Calculations on Pd₂CrO₆ (P1̄) with r²SCAN+rVV10 yield an elastic modulus c44 of 76.2 GPa, an elastic modulus c55 of 79.6 GPa, an elastic modulus c66 of 50.0 GPa, an elastic modulus c14 of 28.7 GPa, an elastic modulus c15 of 2.6 GPa and an elastic modulus c16 of 3.7 GPa.